Relaxed structures from a DFT study of interstitial Pt in InAl3P4 (P-43m)

They can include metastable forms and reference structures, such as a clean host or a free molecule. Learned potentials proposed many of the starting structures, and made any amorphous part.

A periodic cell (Al18In6P24Pt, charge -2), relaxed in r2SCAN:
49
Lattice="-5.5794 -5.5794 5.5794 -5.5794 5.5794 5.5794 -5.5794 0 -11.1589" pbc="T T T"
P -7.033 -1.451 -9.671
Al -8.334 0.003 -8.351
P -9.53 -1.484 -7.022
P -7.023 1.438 -7.005
In -5.573 -0.031 -5.582
Al -8.438 2.715 -5.582
Al -8.313 -2.81 -5.541
P -9.842 1.336 -4.246
P -9.713 -4.139 -4.132
P -7.031 -1.453 -4.101
P -12.619 -1.479 -3.946
Al -8.456 0.005 -2.854
Al -5.612 -2.808 -2.785
Al -2.798 -0.091 -2.801
Al -11.156 2.723 -2.835
Al -5.65 2.755 -2.824
Al -11.143 -2.821 -2.741
Al -13.934 0.007 -2.741
P -7.068 -4.161 -1.497
P -15.263 -1.459 -1.466
P -9.701 -1.481 -1.464
P -4.178 -1.469 -1.463
P -7.113 1.426 -1.517
P -9.726 4.092 -1.5
P -12.59 1.444 -1.426
In -5.608 0.027 -0.054
Al -8.396 2.766 -0.051
Al -8.374 -2.823 -0.039
In -11.17 -0.056 -0.01
P -7.022 -1.482 1.309
P -12.673 -1.501 1.408
P -9.749 1.461 1.422
P -7.064 4.104 1.382
P -9.706 -4.149 1.451
P -4.165 1.42 1.482
Al -5.445 -2.781 2.795
Al -13.967 -0.029 2.755
Al -8.361 0.127 2.801
Al -5.588 2.868 2.767
Pt -7.458 -1.873 3.709
P -7.049 -4.294 4.104
P -9.867 -1.488 4.103
P -7.05 1.648 4.112
In -5.865 -0.286 5.302
In -11.183 0.014 5.57
Al -8.379 2.872 5.588
In -5.581 5.516 5.573
Al -8.378 -2.777 5.713
P -9.665 1.425 7.008

A periodic cell (Al18In6P24Pt, charge +1, atomic moments summing to 0.6 μB), relaxed in r2SCAN with forces of up to 0.13 eV/Å left:
49
Lattice="-5.5794 -5.5794 5.5794 -5.5794 5.5794 5.5794 -5.5794 0 -11.1589" pbc="T T T"
Al -8.362 -0.028 -8.354
P -9.667 -1.458 -6.986
P -7.063 1.47 -7.04
In -11.144 -0.024 -5.554
In -5.688 -0.039 -5.627
Al -8.436 2.78 -5.61
In -11.138 5.553 -5.554
Al -8.352 -2.811 -5.547
P -9.706 -4.125 -4.107
P -7.045 -1.46 -4.084
P -9.712 1.453 -4.112
P -12.599 4.115 -4.101
P -12.546 -1.45 -4.038
Al -5.829 2.644 -2.972
Al -2.737 -0.055 -2.751
Al -13.916 0.004 -2.754
Al -8.409 -0.016 -2.785
Al -11.159 2.777 -2.769
Al -11.125 -2.803 -2.747
P -7.007 -4.127 -1.493
P -9.699 -1.465 -1.43
P -4.096 -1.48 -1.441
P -12.59 1.45 -1.416
P -7.085 1.426 -1.435
P -9.711 4.141 -1.447
Al -8.329 -2.793 -0.056
In -5.529 0.027 -0.054
In -11.145 -0.027 0.033
Al -8.389 2.819 -0.001
P -9.608 -4.264 1.36
P -12.717 -1.441 1.402
P -9.703 1.486 1.439
P -6.94 -1.474 1.459
P -4.113 1.423 1.475
P -7.017 4.086 1.466
Pt -9.137 -2.253 2.544
Al -8.283 0.134 2.737
Al -13.978 0.009 2.798
Al -11.131 2.802 2.79
Al -5.54 2.787 2.788
Al -5.517 -2.795 2.853
P -7.01 -4.135 4.157
P -6.98 1.48 4.157
P -9.486 -1.222 4.498
Al -8.349 2.783 5.612
Al -8.259 -2.824 5.712
In -11.243 0.105 5.686
P -9.668 1.47 7.087
P -9.706 -1.445 9.685

A periodic cell (Al18In6P24Pt, charge +1, atomic moments summing to 0.6 μB), relaxed in r2SCAN with forces of up to 0.26 eV/Å left:
49
Lattice="-5.5794 -5.5794 5.5794 -5.5794 5.5794 5.5794 -5.5794 0 -11.1589" pbc="T T T"
P -7.033 1.44 -7.054
P -9.687 -1.451 -7.023
Al -8.366 -2.805 -5.585
In -11.137 -0.016 -5.563
In -5.574 -0.016 -5.623
Al -8.384 2.76 -5.61
P -9.729 -4.132 -4.166
P -7.032 -1.454 -4.146
P -12.598 -1.438 -4.092
P -9.694 1.445 -4.124
Al -11.151 -2.813 -2.795
Al -5.497 -2.676 -2.84
Al -8.357 -0.004 -2.802
Al -2.8 0.034 -2.772
Al -11.161 2.776 -2.815
Al -5.588 2.762 -2.85
Al -13.927 0 -2.75
P -7.191 -4.083 -1.533
P -9.671 -1.484 -1.482
P -7.009 1.446 -1.483
P -12.602 1.465 -1.457
P -9.706 4.098 -1.48
P -4.091 -1.427 -1.439
In -11.158 -0.029 -0.069
Al -8.321 2.8 -0.071
In -5.561 0.02 -0.01
In -0.032 -0.009 -0.019
Al -8.384 -2.755 0.054
P -9.705 -4.152 1.426
P -12.624 -1.476 1.401
P -6.992 -1.452 1.442
P -9.667 1.446 1.369
P -4.132 1.458 1.47
P -7.081 4.08 1.504
Al -14.005 -0.041 2.714
Al -5.576 -2.771 2.828
Al -8.271 0.008 2.786
Al -2.787 -0.009 2.784
Al -5.569 2.772 2.825
Pt -10.853 0.455 3.322
P -9.635 -1.535 4.043
P -7.056 -4.094 4.133
P -7.012 1.447 4.153
Al -8.364 2.781 5.577
Al -8.348 -2.78 5.657
In -11.045 -0.123 5.86
P -7.041 4.117 7.028
P -9.662 1.487 7.105
P -9.71 -1.449 9.702

A periodic cell (Al18In6P24Pt), relaxed in r2SCAN with forces of up to 0.16 eV/Å left:
49
Lattice="-5.5794 -5.5794 5.5794 -5.5794 5.5794 5.5794 -5.5794 0 -11.1589" pbc="T T T"
P -7.069 1.42 -7.16
Al -8.349 -2.787 -5.639
In -5.549 -0.061 -5.643
Al -8.327 2.808 -5.649
P -9.701 -4.095 -4.182
P -7.018 -1.458 -4.173
P -9.666 1.473 -4.206
Al -8.304 0.066 -2.879
Al -11.121 2.786 -2.859
Al -11.141 -2.776 -2.823
Al -2.724 -0.069 -2.824
P -9.624 -1.406 -1.566
P -7.005 -4.094 -1.497
P -4.098 -1.479 -1.502
P -12.597 1.47 -1.527
P -6.974 1.474 -1.522
P -9.655 4.12 -1.535
Al -8.352 -2.769 -0.051
In -5.542 0.003 -0.064
In -11.132 0.057 -0.058
Al -8.324 2.79 -0.07
Pt -11.169 -2.829 -0.015
P -9.599 -4.16 1.447
P -7.003 -1.444 1.393
P -4.079 1.448 1.392
P -9.657 1.469 1.4
P -6.976 4.099 1.388
P -12.646 -1.403 1.458
Al -11.112 -2.776 2.711
Al -5.566 -2.8 2.722
Al -2.784 -0.073 2.692
Al -8.326 0.007 2.728
Al -11.129 2.791 2.728
Al -5.525 2.778 2.734
Al -13.954 0.083 2.763
P -9.662 -1.448 4.049
P -7.014 -4.13 4.061
P -4.115 -1.477 4.065
P -6.991 1.454 4.06
Al -8.338 -2.785 5.516
In -11.131 -0.005 5.502
In -5.546 -0.002 5.525
Al -8.338 2.765 5.515
P -6.991 4.099 6.949
P -7.013 -1.444 6.977
P -9.686 1.453 6.969
Al -8.348 0.008 8.3
P -9.665 -1.445 9.64
In -11.125 0.007 11.095

A periodic cell (Al18In6P24Pt), relaxed in r2SCAN with forces of up to 0.19 eV/Å left:
49
Lattice="-5.5794 -5.5794 5.5794 -5.5794 5.5794 5.5794 -5.5794 0 -11.1589" pbc="T T T"
P -7.025 -1.443 -9.665
Al -8.326 0.07 -8.366
P -9.644 -1.418 -7.076
P -6.993 1.476 -7.009
In -5.552 0.012 -5.554
Al -8.337 2.799 -5.559
Al -8.357 -2.764 -5.534
In -11.147 0.074 -5.549
In -11.114 5.548 -5.535
Pt -11.041 -2.751 -5.364
P -7.015 -1.434 -4.096
P -9.67 1.477 -4.088
P -9.58 -4.169 -4.014
P -12.681 -1.406 -4.043
Al -11.121 -2.78 -2.767
Al -5.574 -2.789 -2.773
Al -8.342 0.009 -2.759
Al -2.78 -0.039 -2.784
Al -11.143 2.798 -2.759
Al -13.956 0.087 -2.726
P -7.011 -4.124 -1.426
P -4.117 -1.463 -1.433
P -15.247 -1.447 -1.443
P -9.68 -1.442 -1.436
P -12.593 1.49 -1.405
P -7.002 1.459 -1.429
P -9.687 4.104 -1.406
Al -8.348 -2.781 0.017
In -11.134 0.006 0.017
In -5.551 0.002 0.032
Al -8.341 2.773 0.03
P -9.664 -4.124 1.476
P -12.56 -1.478 1.474
P -7.028 -1.441 1.478
P -9.69 1.461 1.483
P -4.098 1.481 1.459
P -7.002 4.119 1.463
Al -11.114 -2.802 2.817
Al -5.574 -2.764 2.811
Al -8.356 0.012 2.81
Al -5.549 2.802 2.803
Al -13.873 -0.078 2.865
P -7.038 -4.138 4.113
P -9.675 -1.446 4.141
P -7.024 1.481 4.131
Al -8.333 -2.768 5.595
In -11.121 0.008 5.606
Al -8.351 2.805 5.603
P -9.698 1.488 7.058

A periodic cell (Al18In6P24Pt, charge -1, atomic moments summing to 0.4 μB), relaxed in r2SCAN with forces of up to 0.15 eV/Å left:
49
Lattice="-5.5794 -5.5794 5.5794 -5.5794 5.5794 5.5794 -5.5794 0 -11.1589" pbc="T T T"
Al -8.374 0.036 -8.298
P -6.921 1.578 -7.143
Al -8.354 -2.711 -5.631
Pt -8.398 -0.087 -5.628
In -5.541 0.016 -5.625
Al -8.345 2.756 -5.628
P -9.656 -4.099 -4.197
P -6.92 -1.534 -4.086
P -9.755 1.557 -4.113
Al -11.052 -2.699 -2.901
Al -8.32 0.036 -2.915
Al -2.803 0 -2.832
Al -11.222 2.863 -2.785
P -7.026 -4.139 -1.493
P -4.099 -1.455 -1.461
P -9.64 -1.391 -1.539
P -12.629 1.478 -1.48
P -7.003 1.47 -1.52
P -9.684 4.138 -1.503
Al -8.366 -2.773 -0.075
In -11.15 0 -0.072
Al -8.35 2.786 -0.06
In -16.722 -0.002 -0.014
In -5.559 0.03 -0.03
P -9.68 -4.096 1.409
P -12.594 -1.454 1.399
P -7.043 -1.453 1.38
P -9.661 1.428 1.395
P -7.042 4.124 1.413
P -1.49 -1.393 1.458
P -4.118 1.47 1.459
Al -5.677 -2.88 2.68
Al -11.132 -2.771 2.74
Al -13.933 0.004 2.722
Al -8.342 0.003 2.751
Al -11.057 2.712 2.813
Al -5.58 2.811 2.755
P -4.22 -1.552 3.982
P -7.065 -4.16 4.107
P -9.676 -1.457 4.083
P -7.046 1.494 4.083
In -11.156 -0.018 5.531
In -5.615 0.007 5.513
Al -8.37 -2.795 5.56
Al -8.359 2.809 5.581
P -7.035 -1.438 6.996
P -9.705 1.433 6.985
Al -8.367 0.005 8.35
P -9.695 -1.456 9.677

A periodic cell (Al18In6P24Pt, charge -1, atomic moments summing to 0.2 μB), relaxed in r2SCAN with forces of up to 0.13 eV/Å left:
49
Lattice="-5.5794 -5.5794 5.5794 -5.5794 5.5794 5.5794 -5.5794 0 -11.1589" pbc="T T T"
P -7.002 -1.431 -9.705
Al -8.337 -0.019 -8.357
P -7 1.46 -7.073
P -9.665 -1.473 -7.048
Al -8.319 -2.787 -5.606
In -5.557 -0.01 -5.633
Al -8.34 2.786 -5.626
P -9.666 -4.123 -4.178
P -12.556 -1.472 -4.163
P -7.037 -1.409 -4.156
P -9.694 1.464 -4.176
Al -11.116 -2.794 -2.834
Al -5.571 -2.718 -2.81
Al -13.841 -0.019 -2.799
Al -8.392 0.005 -2.832
Al -2.737 -0.013 -2.818
Al -5.575 2.748 -2.837
Al -11.128 2.797 -2.822
P -7.035 -4.148 -1.596
P -9.687 -1.462 -1.504
P -15.216 -1.433 -1.488
P -4.084 -1.418 -1.476
P -7.061 1.446 -1.511
P -12.54 1.451 -1.462
P -9.67 4.156 -1.532
Al -8.317 -2.827 -0.109
In -5.541 0.097 -0.059
Al -8.302 2.872 -0.071
In -11.06 -0.002 0.02
P -6.734 -1.698 1.173
P -9.644 -4.164 1.409
P -12.579 -1.477 1.389
P -9.719 1.655 1.355
P -6.961 4.178 1.395
P -4.087 1.424 1.492
Pt -8.708 -1.754 2.364
Al -13.92 -0.029 2.682
Al -5.515 2.847 2.737
Al -5.476 -2.851 2.752
Al -8.711 0.468 3.106
P -6.989 -4.126 4.096
P -6.938 1.582 4.137
P -9.89 -1.663 4.353
In -5.562 -0.003 5.52
In -11.117 0.176 5.527
Al -8.331 -2.862 5.613
Al -8.34 2.828 5.57
P -9.57 1.429 7.041
In -11.125 -0.009 11.125

A periodic cell (Al18In6P24Pt, charge -2), relaxed in r2SCAN:
49
Lattice="-5.5794 -5.5794 5.5794 -5.5794 5.5794 5.5794 -5.5794 0 -11.1589" pbc="T T T"
P -6.99 1.588 -7.118
In -5.661 0.02 -5.66
Al -8.561 -2.733 -5.58
Al -8.358 2.838 -5.613
P -7.096 -1.43 -4.161
P -9.695 1.523 -4.132
P -9.558 -4.274 -3.991
Al -11.115 -2.728 -2.962
Al -2.921 -0.113 -2.932
Al -5.656 -2.792 -2.825
Al -8.368 0.037 -2.81
Al -11.197 2.825 -2.807
P -4.203 -1.487 -1.491
P -9.696 -1.425 -1.495
P -7.021 1.461 -1.472
P -7.009 -4.148 -1.408
P -12.663 1.564 -1.403
P -9.722 4.095 -1.428
In -11.189 0.022 -0.053
Al -8.374 -2.765 -0.011
In -5.569 0.012 0.012
Al -8.382 2.762 -0.018
P -9.753 -4.143 1.376
P -1.445 -1.404 1.408
P -9.739 1.462 1.438
P -4.097 1.568 1.353
P -7.042 4.102 1.388
P -12.557 -1.473 1.454
P -7.048 -1.428 1.473
Al -2.705 0.189 2.657
Al -11.112 -2.789 2.788
Al -8.384 0.039 2.77
Al -5.563 2.83 2.759
Al -13.846 -0.111 2.901
Al -5.616 -2.728 2.952
P -7.198 -4.274 3.947
P -4.008 -1.211 3.975
P -9.667 -1.425 4.115
P -7.054 1.524 4.09
In -5.577 -5.497 5.546
Al -8.211 -2.737 5.518
In -5.57 0.086 5.543
Pt -5.587 -2.736 5.58
In -11.094 0.024 5.625
Al -8.391 2.837 5.576
P -7.133 -1.232 7.107
P -9.753 1.583 7.082
Al -8.447 0.168 8.44
P -9.716 -1.411 9.697

A periodic cell (Al18In6P24Pt), relaxed in r2SCAN with forces of up to 0.23 eV/Å left:
49
Lattice="-5.5794 -5.5794 5.5794 -5.5794 5.5794 5.5794 -5.5794 0 -11.1589" pbc="T T T"
P -7.063 -1.47 -9.667
Al -8.379 0.009 -8.348
P -9.71 -1.445 -7.019
P -7.053 1.471 -7.021
P -9.684 4.092 -7.038
In -5.483 0.073 -5.663
Al -8.373 -2.782 -5.593
In -11.151 0 -5.551
Al -8.369 2.783 -5.545
P -9.876 -4.19 -4.173
P -6.973 -1.274 -4.176
P -9.72 1.474 -4.1
Pt -7.976 -3.166 -3.135
Al -11.197 -2.786 -2.794
Al -13.94 0.011 -2.758
Al -8.357 0.045 -2.778
Al -2.803 0.011 -2.771
Al -11.171 2.791 -2.766
Al -5.592 2.784 -2.761
P -9.684 -1.468 -1.449
P -4.113 -1.447 -1.422
P -12.606 1.451 -1.433
P -7.036 1.472 -1.411
P -9.68 4.102 -1.45
P -6.969 -4.197 -1.243
In -11.151 0.003 0.032
In -5.582 -0.002 0.016
Al -8.365 2.792 0.043
Al -8.343 -2.783 0.067
P -9.707 -4.106 1.491
P -12.601 -1.471 1.467
P -7.025 -1.428 1.5
P -9.687 1.453 1.487
P -4.13 1.451 1.47
P -7.041 4.109 1.513
Al -5.586 -2.783 2.818
Al -13.938 -0.039 2.8
Al -8.36 0.014 2.827
Al -11.117 2.795 2.823
Al -5.584 2.76 2.82
P -7.044 -4.126 4.133
P -9.673 -1.486 4.133
P -7.04 1.456 4.173
In -5.648 5.469 5.508
Al -8.357 -2.805 5.608
Al -8.388 2.781 5.617
In -11.064 -0.113 5.675
P -7.052 -1.433 7.045
P -9.704 1.455 7.085

A periodic cell (Al18In6P24Pt, charge -2), relaxed in r2SCAN with forces of up to 0.10 eV/Å left:
49
Lattice="-5.5794 -5.5794 5.5794 -5.5794 5.5794 5.5794 -5.5794 0 -11.1589" pbc="T T T"
P -7.043 -1.475 -9.647
Al -8.359 -0.055 -8.308
P -7.029 1.416 -7.014
Al -8.381 -2.831 -5.576
In -5.591 -0.066 -5.577
Al -8.38 2.756 -5.593
In -11.165 5.508 -5.56
P -9.75 1.415 -4.168
P -9.711 -4.168 -4.13
P -12.574 -1.502 -4.128
P -7.086 -1.485 -4.129
P -4.153 1.382 -4.12
Al -11.159 -2.83 -2.783
Al -13.864 -0.059 -2.778
Al -8.443 -0.052 -2.833
Al -5.623 2.705 -2.79
Al -11.156 2.756 -2.791
Al -5.608 -2.73 -2.723
Al -2.853 -0.086 -2.746
P -7.145 1.423 -1.561
P -15.247 -1.453 -1.458
P -9.707 4.108 -1.491
P -9.715 -1.51 -1.446
P -12.584 1.422 -1.432
P -4.276 -1.347 -1.324
Al -8.393 -2.978 -0.08
In -11.116 -0.017 0.042
Al -8.356 2.769 -0.019
In -5.906 0.301 0.311
P -6.743 -1.94 1.133
P -12.603 -1.513 1.413
P -9.787 1.589 1.436
P -7.051 4.129 1.454
P -4.034 1.425 1.551
Al -7.859 0.548 2.318
Al -13.95 -0.082 2.717
Al -5.55 -2.936 2.821
Al -5.561 2.791 2.766
Pt -8.007 -1.712 3.052
P -12.629 1.353 4.018
P -4.139 -1.512 4.14
P -7.069 -4.22 4.15
P -7.023 1.661 4.221
P -9.933 -1.684 4.337
In -5.661 -0.013 5.496
Al -8.382 -2.844 5.615
In -11.177 0.067 5.622
Al -8.464 2.874 5.621
P -9.609 1.376 7.078

A periodic cell (Al18In6P24Pt), relaxed in r2SCAN:
49
Lattice="-5.5794 -5.5794 5.5794 -5.5794 5.5794 5.5794 -5.5794 0 -11.1589" pbc="T T T"
Al -8.363 -0.067 -8.309
P -9.694 -1.507 -7.002
P -7.043 1.422 -7.024
Al -8.36 -2.824 -5.564
In -5.57 -0.026 -5.587
Al -8.386 2.751 -5.586
In -11.124 5.541 -5.545
P -9.74 1.415 -4.153
P -9.699 -4.14 -4.113
P -12.61 -1.477 -4.105
P -7.049 -1.462 -4.134
P -12.615 4.11 -4.108
Al -11.181 -2.827 -2.786
Al -5.611 -2.778 -2.793
Al -8.435 -0.056 -2.816
Al -13.926 -0.011 -2.788
Al -2.795 -0.049 -2.816
Al -5.666 2.708 -2.791
Al -11.161 2.754 -2.8
P -7.052 -4.148 -1.502
P -9.744 -1.495 -1.469
P -4.134 -1.465 -1.475
P -15.255 -1.447 -1.457
P -7.125 1.381 -1.483
P -9.712 4.112 -1.492
P -12.607 1.436 -1.447
Al -8.383 -2.819 -0.055
In -5.5 0.105 -0.068
In -11.163 -0.04 -0.002
Al -8.371 2.804 -0.048
P -6.911 -1.503 1.249
P -9.707 -4.138 1.45
P -12.628 -1.49 1.436
P -9.745 1.507 1.401
P -7.035 4.118 1.422
P -4.11 1.384 1.555
Al -8.218 0.249 2.618
Al -5.551 -2.807 2.794
Al -13.949 -0.035 2.764
Al -5.547 2.841 2.774
Pt -8.007 -1.977 3.274
P -7.038 -4.221 4.132
P -6.995 1.561 4.132
P -10.004 -1.736 4.402
In -5.633 -0.042 5.528
In -11.174 0.081 5.595
Al -8.381 2.822 5.586
Al -8.381 -2.873 5.689
P -9.671 1.451 7.041

A periodic cell (Al36In12P48Pt), relaxed in r2SCAN with forces of up to 0.13 eV/Å left:
97
Lattice="5.5794 11.1589 5.5794 5.5794 5.5794 -11.1589 -5.5794 11.1589 -5.5794" pbc="T T T"
P 1.453 18.195 -15.281
Al 2.791 11.159 -13.929
Al -0.007 13.969 -13.929
Al 2.772 16.732 -13.941
P 4.112 12.627 -12.611
P 1.44 15.295 -12.596
P 4.088 18.189 -12.617
P 4.1 23.803 -12.622
In 5.57 5.596 -11.163
Al 2.81 8.394 -11.16
In -0.007 11.174 -11.166
Al -2.776 13.967 -11.156
Al 2.78 13.954 -11.153
Al 2.784 19.541 -11.161
In 0.003 16.769 -11.146
In 5.535 22.447 -11.067
P 4.141 9.72 -9.715
P 1.451 12.616 -9.702
P -1.45 15.3 -9.705
P 4.118 15.288 -9.708
P 1.464 18.217 -9.686
P 7.012 18.173 -9.679
P 4.119 20.878 -9.706
P 7.067 23.823 -9.662
Al 2.811 5.583 -8.36
Al 0.007 8.41 -8.356
Al 5.582 8.377 -8.374
Al -2.776 11.163 -8.351
Al 2.792 11.155 -8.383
Al 8.364 11.158 -8.366
Al -0.009 13.952 -8.377
Al 5.573 13.961 -8.371
Al 2.787 16.736 -8.37
Al 5.573 19.544 -8.38
Al 2.781 22.309 -8.364
P 4.116 12.611 -7.066
P 1.435 15.289 -7.053
P 4.112 18.222 -7.054
P 4.126 7.052 -7.038
P 1.46 9.73 -7.024
P 7.026 9.711 -7.034
P -1.453 12.624 -7.029
P 7.036 15.296 -7.04
P 1.458 20.855 -7.033
P 7.027 20.865 -7.031
P 4.107 23.781 -7.044
Al -2.781 8.409 -5.57
Al 2.777 8.363 -5.583
In 0.018 11.193 -5.557
In 5.56 11.167 -5.587
Al -2.801 13.951 -5.582
Al 2.799 13.963 -5.626
Al 8.351 13.963 -5.577
In -0.011 16.736 -5.585
In 5.686 16.875 -5.632
Al 2.794 19.535 -5.58
P 4.212 15.34 -4.329
P 1.433 7.025 -4.141
P -1.449 9.729 -4.118
P 4.12 9.69 -4.141
P 7.048 12.594 -4.136
P 1.483 12.65 -4.093
P -1.476 15.289 -4.137
P 9.703 15.288 -4.129
P 1.428 18.225 -4.141
P 7.079 18.247 -4.086
P 4.124 20.874 -4.126
Al -0.003 2.81 -2.774
Al 2.775 5.584 -2.801
Al -0.011 8.361 -2.798
Al 5.568 8.373 -2.785
Al 2.79 11.116 -2.779
Al 5.652 13.946 -2.808
Al -0.049 13.958 -2.774
Al 2.781 16.844 -2.811
Al -0.012 19.539 -2.783
Pt 3.277 14.51 -2.337
P 4.11 7.036 -1.464
P 1.428 9.688 -1.455
P 7.06 15.294 -1.453
P 4.12 18.254 -1.457
P 1.448 20.873 -1.453
P 1.453 4.14 -1.447
P 4.151 12.472 -1.396
P 1.27 15.313 -1.359
In 0.011 5.613 0.003
Al 2.789 8.375 -0.008
In -0.013 11.167 -0.012
In 5.543 16.726 -0.032
In 5.673 11.134 0.088
Al 2.764 13.934 0.071
P 1.47 7.057 1.469
P 4.125 9.704 1.453
P 7.07 12.651 1.494
P 4.12 15.292 1.476
Al 2.793 11.151 2.783
P 4.112 12.624 4.112

A periodic cell (Al36In12P48Pt), relaxed in r2SCAN:
97
Lattice="5.5794 11.1589 5.5794 5.5794 5.5794 -11.1589 -5.5794 11.1589 -5.5794" pbc="T T T"
Al -0.009 13.957 -13.949
Al 2.749 16.711 -13.944
P 1.429 15.272 -12.603
P 4.05 18.144 -12.611
In 5.572 5.603 -11.162
Al 2.813 8.402 -11.175
In 0 11.189 -11.181
Al 2.787 13.956 -11.157
In 0.002 16.762 -11.16
Al 2.79 19.541 -11.158
In 5.555 22.43 -11.125
P 4.148 9.722 -9.725
P 1.456 12.621 -9.708
P -1.453 15.302 -9.711
P 4.126 15.289 -9.71
P 1.459 18.211 -9.697
P 4.119 20.894 -9.713
P 7.023 18.124 -9.626
Al 2.806 5.584 -8.369
Al 5.586 8.383 -8.377
Al 0.047 8.46 -8.382
Al -2.782 11.176 -8.372
Al 2.81 11.168 -8.396
Al -0.005 13.958 -8.386
Al 5.582 13.96 -8.376
Al 2.792 16.742 -8.381
Al 5.575 19.548 -8.394
Al 2.782 22.312 -8.376
Al 8.379 16.705 -8.342
P 4.126 12.612 -7.071
P 1.444 15.293 -7.056
P 4.11 18.229 -7.058
P 1.442 20.877 -7.052
P 4.105 23.785 -7.056
P 4.127 7.053 -7.049
P 1.49 9.748 -7.034
P 7.035 9.713 -7.036
P -1.456 12.634 -7.042
P 7.046 15.271 -7.029
P 7.028 20.873 -7.044
Al 2.801 2.811 -5.587
Al -2.785 8.434 -5.575
Al 2.782 8.364 -5.588
In 0.011 11.186 -5.582
In 5.57 11.17 -5.588
Al -2.791 13.958 -5.579
Al 2.793 13.951 -5.634
Al 8.356 13.951 -5.567
In -0.007 16.73 -5.59
In 5.689 16.872 -5.648
Al 2.792 19.577 -5.614
P 4.258 15.287 -4.336
P 1.43 7.026 -4.154
P 1.414 18.281 -4.18
P -1.446 9.733 -4.119
P 4.122 9.693 -4.144
P -4.123 12.62 -4.124
P 1.47 12.638 -4.119
P 7.042 12.602 -4.123
P -1.453 15.281 -4.122
P 9.705 15.29 -4.134
P 7.083 18.252 -4.103
P 4.127 20.892 -4.143
Al 2.946 17.028 -2.964
Al 0.007 2.811 -2.78
Al -2.786 5.582 -2.787
Al 2.775 5.59 -2.808
Al -0.003 8.366 -2.803
Al 5.569 8.371 -2.794
Al 2.781 11.128 -2.803
Al -0.072 13.885 -2.769
Al 5.611 13.959 -2.798
Al -0.019 19.569 -2.788
Pt 3.16 14.801 -2.314
P 1.463 4.138 -1.452
P 4.114 7.035 -1.467
P -1.466 7.052 -1.465
P 1.436 9.7 -1.461
P 4.117 12.554 -1.457
P 7.049 15.296 -1.462
P -1.478 18.232 -1.477
P 4.176 18.339 -1.457
P 1.449 20.889 -1.465
P 1.175 15.057 -1.182
In 0.013 5.613 -0.012
Al 2.788 8.376 -0.015
In -0.004 11.176 -0.006
In 5.622 11.165 0.034
In 5.529 16.726 -0.048
Al 2.765 13.88 0.105
P 4.12 9.716 1.438
P 1.47 7.054 1.457
P 7.054 12.649 1.465
P 4.122 15.283 1.471
P 1.488 18.237 1.467
Al 2.789 5.58 2.785
P 4.12 12.627 4.109

A periodic cell (Al18In6P24Pt, charge -1, atomic moments summing to 0.2 μB), relaxed in r2SCAN with forces of up to 0.14 eV/Å left:
49
Lattice="-5.5794 -5.5794 5.5794 -5.5794 5.5794 5.5794 -5.5794 0 -11.1589" pbc="T T T"
P -7.04 -1.458 -9.664
Al -8.369 -0.064 -8.297
P -9.707 -1.515 -7.003
P -7.047 1.424 -7.018
Al -8.37 -2.827 -5.564
In -5.583 -0.039 -5.585
Al -8.392 2.758 -5.583
In -11.152 5.535 -5.564
P -9.748 1.414 -4.151
P -9.71 -4.154 -4.121
P -12.605 -1.493 -4.106
P -7.068 -1.465 -4.129
Al -11.174 -2.829 -2.782
Al -5.619 -2.773 -2.776
Al -8.447 -0.057 -2.815
Al -13.903 -0.028 -2.78
Al -2.807 -0.045 -2.802
Al -5.661 2.695 -2.784
Al -11.161 2.762 -2.793
P -7.05 -4.184 -1.521
P -9.733 -1.509 -1.454
P -15.254 -1.447 -1.458
P -7.14 1.388 -1.488
P -9.709 4.111 -1.486
P -4.155 -1.453 -1.447
P -12.6 1.431 -1.439
Al -8.378 -2.889 -0.058
In -11.151 -0.04 0.014
In -5.561 0.129 -0.017
Al -8.369 2.788 -0.021
P -6.836 -1.655 1.199
P -12.625 -1.501 1.434
P -9.774 1.54 1.408
P -7.041 4.126 1.435
P -9.722 -4.158 1.455
P -4.108 1.391 1.565
Al -8.022 0.414 2.452
Al -13.957 -0.053 2.747
Al -5.559 -2.854 2.795
Al -5.566 2.825 2.776
Pt -7.993 -1.805 3.209
P -7.069 -4.195 4.136
P -6.994 1.61 4.186
P -9.979 -1.741 4.379
In -5.647 -0.041 5.523
In -11.168 0.065 5.596
Al -8.403 2.833 5.617
Al -8.396 -2.867 5.667
P -9.656 1.416 7.056
